First-principles data

Compound; Symmetry; Theory; Remark; Result
Cr2BrCl3; Pm; r2SCAN+rVV10; -; total magnetic moment per atom 0.00 Bohr magnetons per atom
triclinic K₂Mn₃V₈O₁₇; P1, no. 1; r2SCAN+U; the magnetic order is undecided; "largest atom-resolved magnetic moment 4.05 Bohr magnetons; magnetization 0.00 T; energy of the lowest non-ferromagnetic order relative to the ferromagnetic state -14 meV per magnetic atom"